Simulation summary

Mo(110) with a terrace F density of 0.9 per nm², etch step *Mo + *F → MoF(g) (the Mo is an adatom, and takes F from the terrace), 1.12 nm² surface cell by RPBE//r2SCAN+rVV10 (remark: not checked against measurements) → ΔE to the adsorbed final state, prior to desorption 0.06 eV, E_rxn to the adsorbed product (lowest-energy configuration found) -0.42 eV
gas-phase dissociation SiCl2(NMe3) → SiCl(NMe3) + Cl by PBE0-D3(BJ)//ωB97X-D3(BJ) (remark: not checked against measurements) → energy required to break the bond at T = 0 K 4.37 eV
bond scission in CCHCHCHC* to give CHCHCHC* and C* on the C49-TiSi2(021) slab terminated by Si atoms (bulk cell with a < c < b) by rev-vdW-DF2 (remark: not checked against measurements) → ΔE_rxn (species adsorbed separately) -0.29 eV
HCl on an a-Ta2O5 surface with an OH density of 4.7 nm⁻², not dissociated, surface concentration 0.79E14 cm-2 by rev-vdW-DF2//r2SCAN+rVV10 (remark: not checked against measurements; one small patch, and a learned potential made the glass; the surface is metastable, as it has a lower form; at best metastable, as a reacted form is lower in r2SCAN+rVV10) → adsorption energy, negative when adsorption is favourable -0.44 eV